DFT results

AgPb₂NpS₅ (Cmc2₁, #36) by r2SCAN+rVV10 -> computed energy band gap 0.51 eV
Y₂SnAs (R3̄m, #166) by r2SCAN+rVV10 -> computed energy band gap 0.00 eV